formula, space group, system, functional, E_vac − E_F [eV]
Sc2O, I4_1/amd, "(001) surface plane, 12.0 Å slab", DFT-HSE06, 3.19
Y3Ir2NiAl3, P-62m, "(10-10) surface plane, 6.0 Å slab", HSEsol, 3.21